First-principles data

LDA on r2SCAN geometries predicts that glide on (01-10) with slip vector 1/3[2-1-10] in tantalum disilicide (space group P6_222) (between atomic planes 0.66 Å apart) (remark: not checked against measurements) has a γ_usf with in-plane atomic positions held fixed and relaxation along the plane normal of 3060 mJ/m². PBEsol ΔSCF on HSE06 geometries gives a Si atom (bonded to 1 H at 1.48 Å and 3 Si at 2.34 to 2.38 Å; 0.6 Å into the Si from the interface) in a stack of HfSiO4 layer on the (001) surface of silicon (remark: atoms' shifts narrowly missed their lab check; one small model of the interface; the frozen core made Si's shifts 12% too large in test molecules) a ΔBE(Si 2p) vs. the mean in the Si interior of -0.07 eV, an initial-state (IS) term of the Si 2p core-level shift (CLS) with the mean line inside the Si taken as zero of -0.27 eV and a final-state part of the Si 2p CLS (vs. Si interior mean) of 0.20 eV. PBE0-D3(BJ)/SMD//B3LYP-D4 with no outer waters predicts that the aqueous conversion of [Ni(C3H5NO2S)(H2O)3] (octahedral, triplet, ligand bound by 1 amine N, 1 carboxyl O and 1 thiol S) to [Ni(C3H5NO2S)(H2O)4] (octahedral, triplet, ligand bound by 1 amine N and 1 thiol S) (balanced by liquid water; ligand, in any protonation state: L-cysteinate) (remark: not checked against measurements) has a ΔG⦵ at 25 °C of 14.4 kJ mol⁻¹. transition-state theory on ωB97M(2)//ωB97M-V gives the gas-phase reaction Ru(hfac)2(CO)2 + H2 → RuH(hfac)(CO)2 + Hhfac (hfac: hexafluoroacetylacetonato) (remark: not checked against measurements; the saddle lies below the separated products; oxidative addition wasn't searched) a log10 of the pseudo-first-order rate constant in s⁻¹ at 100 Pa of co-reactant and 200 °C of -4.9, a log10 of the pseudo-first-order rate constant in s⁻¹ at 100 Pa of co-reactant and 300 °C of -3.4 and a log10 of the pseudo-first-order rate constant in s⁻¹ at 100 Pa of co-reactant and 400 °C of -2.4. DFT-r2SCAN gives V_O in α-alumina (charge -2) (remark: such values missed their lab check) an O 1s XPS binding energy shift from the pristine host (initial-state approximation, one atom 3.9 Å away from the defect center) of -1.68 eV. ωB97M-V//ωB97X-D3(BJ) predicts that the gas-phase dissociation CuCl(NMe3) → CuCl + NMe3 (remark: not checked against measurements) has an energy required to break the bond at T = 0 K of 1.82 eV. binary-encounter-Bethe (BEB) theory on Hartree-Fock orbitals with an ωB97M-V threshold gives gaseous GaCl(AsH3) (name: (arsine)chlorogallium) (remark: not checked against measurements) a total cross section for ionization by electron impact at 70 eV of 11.7 Å², a total cross section for ionization by electron impact at 100 eV of 11.0 Å², a total cross section for ionization by electron impact at 200 eV of 8.39 Å², a total cross section for ionization by electron impact at 500 eV of 4.90 Å² and a total cross section for ionization by electron impact at 1000 eV of 3.00 Å². HSE06 on r2SCAN geometries gives an O atom (bonded to 3 In and 1 Zn; 3.91 Å from the defect) at an O vacancy holding one H (charge +1; as H on metal; the missing O was bonded to 4 In; nearest metals In at 2.2 Å, In at 2.3 Å, In at 2.5 Å, In at 2.5 Å and Ga at 3.5 Å) in InGaZnO4 (amorphous, low density, 5.53 g/cm³) (remark: such values missed their lab check; a learned potential made the glass) a ¹⁷O quadrupolar coupling constant C_Q of -2.33 MHz. r2SCAN+rVV10 predicts that the reaction O-H* + Sn(NMe2)4 → O-Sn(NMe2)3* + HNMe2 (first ligand exchange) on hydroxylated wurtzite ZnO(0001), with 5.6 bridging OH per nm² (1.08 nm² cell) (remark: the polar slab has an unscreened field) has a transition-state Bader charge of the reacting H atom of 0.55 e, a transition-state Bader charge of the reacting Sn atom of 2.35 e and a transition-state Bader charge of the reacting N atom of -1.20 e. DFT-r2SCAN gives Cu_i in copper dialuminide (space group I4/mcm) (remark: not checked against measurements) an activation volume of migration along the c axis of 2.1 Å3, a Vineyard prefactor of the jump rate, c-axis hop of 18 THz and a magnitude of the imaginary frequency at the saddle point along c of 1.3 THz. DFT-HSE06 gives the (F_i + H_i) complex in monoclinic zirconia (in its lowest form at each charge) (remark: the supercell may bias an open shell's anisotropy; not checked against measurements) a lowest eigenvalue of the elastic dipole tensor in charge state +1, with the Fermi level at the VBM (positive for lattice expansion) of -1.1 eV, a P2 (principal elastic dipole components ordered P1 ≤ P2 ≤ P3, positive = expansive), q = +1, EF = E_VBM of 3.0 eV and a maximum principal elastic dipole, charge +1, EF − E_VBM = 0 (positive for expansion) of 9.0 eV. scalar-relativistic PBE0 gives an isolated pair of neutral S and Y atoms (lowest electronic state found, relative to the separate atoms) (remark: not checked against measurements) a V(r = 1.1 Å) of 77.26 eV, a V(r = 1.2 Å) of 50.36 eV, a V(r = 1.3 Å) of 32.93 eV, a V(r = 1.4 Å) of 20.71 eV, a V(r = 1.5 Å) of 12.17 eV and a V(r = 1.6 Å) of 6.005 eV. RPBE + defect scattering theory predicts that Pt2Al3 (space group P-3m1) (remark: not checked against measurements) has a residual resistivity per at.% excess Al (dilute limit, Al interstitials as the compensating defect) of 11.8 μΩ-cm and a residual resistivity per at.% excess Al in the dilute limit, with Al_Pt antisite defects of 8.84 μΩ-cm. RPBE ΔSCF on r2SCAN+rVV10 geometries gives a Cl atom (bonded to 3 Ru of the surface) of reacted SiCl4 (split into Cl3Si (on Ru) and Cl (on Ru)) on bare Ru(0001) (coverage 0.99 per nm²) (remark: its lab check passed, but had no case like this; other products may be lower) an EB(Cl 2p3/2) (EF = 0, calibrated to one experimental line) of 198.87 eV. DFT-HSE06 gives Ti_Ge in cristobalite-like germanium diselenide (space group I-42d) (remark: a charge may not be stable; a further charge may be stable; this method missed its lab check) a lower limit of the stable charge states of -2 e. BEEF-vdW on rescaled rev-vdW-DF2 geometries gives Mo substituting for one Sc atom at a depth of 4.8 Å in Sc-terminated ScSi(010) (axes c < a < b) (remark: the same calculation in rev-vdW-DF2 missed its lab check on pure metals; run without spin, though it may be magnetic) a substitution energy of Mo for Sc relative to bulk Mo and bulk Sc of 1.36 eV.